First-principles data

According to r2SCAN+rVV10//rev-vdW-DF2, atomic O on MeCp-precovered (1.7 nm⁻²) Rh(211) (1.78 nm² cell) (remark: the same calculation in rev-vdW-DF2 missed its lab check on clean surfaces; the layer has a lower arrangement that the search missed; the slab's lower magnetic state isn't used) has a formation energy referenced to gas-phase H2O and H2 of 0.06 eV.
At the r2SCAN+rVV10//rev-vdW-DF2 level, CH2CH2OH on EtCp-precovered Ir(111) (1.9 EtCp/nm²) (1.61 nm² cell) (remark: the same calculation in rev-vdW-DF2 missed its lab check on clean surfaces) shows a formation energy E_f with respect to gaseous CH4, H2O and H2 of 1.37 eV.